In2PAs [Pmm2], neutral point defect V_In (site 3 of 5), 32-atom supercell by r2SCAN => calculated energy of the lowest unoccupied state relative to the highest occupied state 0.000 eV
In6GaN7 [I-4m2], point defect As_N (site 1 of 4), 7.14% As-doped by HSE06 => calculated energy of the lowest unoccupied state relative to the highest occupied state 0.104 eV